Computed values

| Crystal | Case | Functional | Remark | Result |
|---|---|---|---|---|
| corundum (alumina) | defect pair of substitutional fluorine on the oxygen site and substitutional lanthanum on the aluminum site (F_O–La_Al), charge 0, spin 1/2, about C1 symmetry, nucleus: O with 4 Al at 1.87 to 2.01 Å, 2.01 Å from the atom with the most spin | r²SCAN on HSE06 geometries | this charge is never the stable one | e²qQ/h for ¹⁷O 2.22 MHz; spin-up minus spin-down electron count in the atom's Voronoi cell 0.032 electrons |
| m-zirconia | defect pair of substitutional niobium on the zirconium site and the hydrogen interstitial (Nb_Zr–H_i), charge -1, spin 1/2, about C1 symmetry, nucleus: O with 3 Zr at 2.15 to 2.20 Å, 1 H at 2.26 Å and 1 Nb at 2.26 Å, 2.26 Å from the atom with the most spin | HSE06 hybrid DFT | the sign means little, as η is near 1 | e²qQ/h for ¹⁷O 0.90 MHz; η 0.96 |